Calculated properties

r2SCAN+rVV10 with HSE06 band edges run on BiInO3(100)/SrS2(112) heterostructure finished: valence band offset ΔEv (positive if lower in SrS2) = -1.92 eV, conduction band offset ΔEc (positive if lower in SrS2) = -0.461 eV
r2SCAN+rVV10 with HSE06 band edges run on F-43m BAs(110) on P21/c As2Se3(010) finished: valence band offset ΔEv (positive if lower in As2Se3) = 0.589 eV, conduction band offset ΔEc (positive if lower in As2Se3) = 0.379 eV
r2SCAN+rVV10 with HSE06 band edges run on BaF2(111)/CdCl2(0001) heterostructure finished: valence band offset ΔEv (positive if lower in CdCl2) = 0.171 eV, conduction band offset ΔEc (positive if lower in CdCl2) = 4.14 eV
r2SCAN+rVV10 with HSE06 band edges run on C2/m AlNbO4(001) on F-43m InP(100) finished: valence band offset ΔEv (positive if lower in InP) = -4.11 eV, conduction band offset ΔEc (positive if lower in InP) = -0.381 eV
r2SCAN+rVV10 with HSE06 band edges run on P3221 SiO2(10-10) on I41/amd SrCu2O2(100) finished: valence band offset ΔEv (positive if lower in SrCu2O2) = -3.14 eV, conduction band offset ΔEc (positive if lower in SrCu2O2) = 1.63 eV
r2SCAN+rVV10 with HSE06 band edges run on KZnF3(100)/KMnF3(100) heterostructure finished: valence band offset ΔEv (positive if lower in KMnF3) = -2.41 eV, conduction band offset ΔEc (positive if lower in KMnF3) = -1.11 eV
r2SCAN+rVV10 with HSE06 band edges run on RbNdS2(10-14)/RbYS2(10-14) heterostructure (remark: 4f levels left out) finished: valence band offset ΔEv (positive if lower in RbYS2) = -0.0454 eV, conduction band offset ΔEc (positive if lower in RbYS2) = -0.191 eV
r2SCAN+rVV10 with HSE06 band edges run on R-3c Al2O3(01-12) on P212121 ZnO2H2(001) finished: valence band offset ΔEv (positive if lower in ZnO2H2) = 0.751 eV, conduction band offset ΔEc (positive if lower in ZnO2H2) = 4.02 eV
r2SCAN+rVV10 with HSE06 band edges run on hexagonal GaN(10-10)/BeO(0001)A heterostructure finished: valence band offset ΔEv (positive if lower in BeO) = 1.93 eV, conduction band offset ΔEc (positive if lower in BeO) = -4.47 eV
r2SCAN+rVV10 with HSE06 band edges run on CaF2(111)/AlPO4(0001) heterostructure finished: valence band offset ΔEv (positive if lower in AlPO4) = -1.15 eV, conduction band offset ΔEc (positive if lower in AlPO4) = 0.506 eV
r2SCAN+rVV10 with HSE06 band edges run on F-43m SiGe(110) on Cc Cu2GeSe3(010) finished: valence band offset ΔEv (positive if lower in Cu2GeSe3) = 0.0840 eV, conduction band offset ΔEc (positive if lower in Cu2GeSe3) = 0.609 eV
r2SCAN+rVV10 with HSE06 band edges run on AlN(11-20)/Ca3BN3(110) heterostructure finished: valence band offset ΔEv (positive if lower in Ca3BN3) = -1.19 eV, conduction band offset ΔEc (positive if lower in Ca3BN3) = 3.16 eV
r2SCAN+rVV10 with HSE06 band edges run on Fm-3m Ar(110) on F-43m ZnTe(110) finished: valence band offset ΔEv (positive if lower in ZnTe) = -5.76 eV, conduction band offset ΔEc (positive if lower in ZnTe) = 2.62 eV
r2SCAN+rVV10 with HSE06 band edges run on ZnGa2O4(110)/Cu2O(110) heterostructure finished: valence band offset ΔEv (positive if lower in Cu2O) = -3.19 eV, conduction band offset ΔEc (positive if lower in Cu2O) = -0.728 eV
r2SCAN+rVV10 with HSE06 band edges run on P4/nmm LaOBr(001) on Fm-3m NaBr(100), fit 2 finished: valence band offset ΔEv (positive if lower in NaBr) = -0.850 eV, conduction band offset ΔEc (positive if lower in NaBr) = -1.16 eV
r2SCAN+rVV10 with HSE06 band edges run on hexagonal Si3N4(11-20)/TiO2(110) [P42/mnm] heterostructure finished: valence band offset ΔEv (positive if lower in TiO2) = -0.362 eV, conduction band offset ΔEc (positive if lower in TiO2) = 2.05 eV
r2SCAN+rVV10 with HSE06 band edges run on CdCl2(0001)/SiS2(110) heterostructure finished: valence band offset ΔEv (positive if lower in SiS2) = -1.90 eV, conduction band offset ΔEc (positive if lower in SiS2) = -0.912 eV
r2SCAN+rVV10 with HSE06 band edges run on NaBr(110)/Ba3Nb2O8(01-12) heterostructure finished: valence band offset ΔEv (positive if lower in Ba3Nb2O8) = 0.594 eV, conduction band offset ΔEc (positive if lower in Ba3Nb2O8) = -0.259 eV
r2SCAN+rVV10 with HSE06 band edges run on AlF3(11-20)/BaZnF4(010) heterostructure finished: valence band offset ΔEv (positive if lower in BaZnF4) = -0.542 eV, conduction band offset ΔEc (positive if lower in BaZnF4) = 3.04 eV
r2SCAN+rVV10 with HSE06 band edges run on Fm-3m KF(100) on Cmc21 Rb2S3(010) finished: valence band offset ΔEv (positive if lower in Rb2S3) = -4.56 eV, conduction band offset ΔEc (positive if lower in Rb2S3) = 1.44 eV
r2SCAN+rVV10 with HSE06 band edges run on Se(10-10)/As2O5(110) heterostructure, fit 2 finished: valence band offset ΔEv (positive if lower in As2O5) = 3.56 eV, conduction band offset ΔEc (positive if lower in As2O5) = 1.35 eV
r2SCAN+rVV10 with HSE06 band edges run on Na2O(111)/Ba2NF(0001) heterostructure finished: valence band offset ΔEv (positive if lower in Ba2NF) = -1.64 eV, conduction band offset ΔEc (positive if lower in Ba2NF) = 0.116 eV
r2SCAN+rVV10 with HSE06 band edges run on SrF2(111)/K2PdCl6(111) heterostructure finished: valence band offset ΔEv (positive if lower in K2PdCl6) = -1.66 eV, conduction band offset ΔEc (positive if lower in K2PdCl6) = 5.27 eV
r2SCAN+rVV10 with HSE06 band edges run on CaO2H2(0001)/MgB7(001) heterostructure finished: valence band offset ΔEv (positive if lower in MgB7) = -3.52 eV, conduction band offset ΔEc (positive if lower in MgB7) = 0.469 eV
r2SCAN+rVV10 with HSE06 band edges run on BeO(10-10)/K2HgO2(001) heterostructure finished: valence band offset ΔEv (positive if lower in K2HgO2) = -4.23 eV, conduction band offset ΔEc (positive if lower in K2HgO2) = 2.08 eV
r2SCAN+rVV10 with HSE06 band edges run on AlAs(110)/Li2S(110) heterostructure finished: valence band offset ΔEv (positive if lower in Li2S) = 2.04 eV, conduction band offset ΔEc (positive if lower in Li2S) = -0.303 eV
r2SCAN+rVV10 with HSE06 band edges run on CaTe(100)/BeSe(100) heterostructure finished: valence band offset ΔEv (positive if lower in BeSe) = 0.111 eV, conduction band offset ΔEc (positive if lower in BeSe) = -1.20 eV
r2SCAN+rVV10 with HSE06 band edges run on Fm-3m SrO(100) on Fm-3m HfO2(110), fit 3 finished: valence band offset ΔEv (positive if lower in HfO2) = -0.530 eV, conduction band offset ΔEc (positive if lower in HfO2) = -1.19 eV
r2SCAN+rVV10 with HSE06 band edges run on Fm-3m NaBr(100) on P-62m CaAgAs(10-10) finished: valence band offset ΔEv (positive if lower in CaAgAs) = -4.58 eV
r2SCAN+rVV10 with HSE06 band edges run on NaCl(100)/AgCl(100) heterostructure finished: valence band offset ΔEv (positive if lower in AgCl) = -1.84 eV, conduction band offset ΔEc (positive if lower in AgCl) = 2.48 eV
r2SCAN+rVV10 with HSE06 band edges run on P21/m V2O5(001) on P-3m1 SnS2(0001) finished: valence band offset ΔEv (positive if lower in SnS2) = -1.94 eV, conduction band offset ΔEc (positive if lower in SnS2) = -1.39 eV
r2SCAN+rVV10 with HSE06 band edges run on CaF2(110)/Ca3SiO(100) heterostructure finished: valence band offset ΔEv (positive if lower in Ca3SiO) = -7.70 eV, conduction band offset ΔEc (positive if lower in Ca3SiO) = 1.24 eV